DFT results

- NbSn2S2Se4 (P3m1, No. 156): MS-B86bl (remark: doubtful: it includes the strain energy of another functional's geometry) formation energy from the elements -0.40 eV per atom
- Sr3OTe2 (P-3m1, No. 164): TM formation energy from the elements -1.92 eV per atom
- Ti2Ni3Pd3 (C222, No. 21): PET-OMat-S (machine-learned potential) formation energy from the elements -0.49 eV per atom
- Sr2CuGe (R3m, No. 160): DFT-LDA formation energy from the elements -0.38 eV per atom
- MgCd2ZnSe4 (Cm, No. 8): hybrid DFT (HSE06) formation energy from the elements -0.94 eV per atom
- Cs2CaCd2S4 (C2/m, No. 12): BEEF-vdW formation energy from the elements -1.25 eV per atom
- Al3PAsSb (Cm): r2SCAN+rVV10 (remark: doubtful: it includes the strain energy of another functional's geometry) formation energy from the elements -0.48 eV per atom
- CdZn3Se3Te (Pmm2): PET-OMat-S (machine-learned potential) formation energy from the elements -0.61 eV per atom